Calculated properties

When a sheet of LaFAt2 (R3m) (2 layers) is calculated with LDA (remark: doubtful: the result may have an error that comes from the set-up or the analysis), the CBM depth below vacuum is 3.90 eV.
When ordered Hf1.25Zr0.75N (Cm, monoclinic) is calculated with r2SCAN+SOC (remark: doubtful: it includes the strain energy of another functional's geometry), the enthalpy of formation is -1.36 eV per atom.
When Ge substituting for As (next to 2 Nb and 4 Ta) in Ta3Nb2VAs3P3 (C2) (11.1% Ge) is calculated with r²SCAN, the lattice parameter a is 4.765 angstrom, the cell length b is 11.51 angstrom, the unit-cell edge length c is 7.521 angstrom, the avg. dopant–NN distance (6 neighbors) is 2.602 angstrom and the volume change per atom is 0.098 %.
When a (110) slab of Y3PdCu2 (P4/mmm, tetragonal) (thickness t = 7.3 Å) is calculated with HSE, the E_vac − E_F is 3.18 eV.
When the (11-20) surface of wurtsalt ZnZrN2 (P3m1) (4.9 Å film) is calculated with r²SCAN, the IP is 4.28 eV.
When W-site Bi (Bi_W) in ZnWN2 (P63mc, hexagonal) (substitution level 1/8) is calculated with SG4, the near-Fermi-level density of states (DOS, window half-width ≈ 0.4 eV) is 0.157 states/eV per atom.
We ran GGA-PBEsol on a (100) slab of vanadium digermanide (I4/mmm, tetragonal) (thickness t = 6.5 Å) and found that its E_vac − E_F is 4.52 eV.
We ran r2SCAN0 on ordered Ga0.75Al0.25As (R3m, rhombohedral) and found that its calculated widest band gap in the vicinity of the Fermi level is 2.406 eV and its calculated energy gap between occupied and unoccupied states is 2.406 eV. In experiments on Ga0.75Al0.25As (alloy, F-43m), the band gap is 1.81 eV (film, 300 K, direct, reflectivity).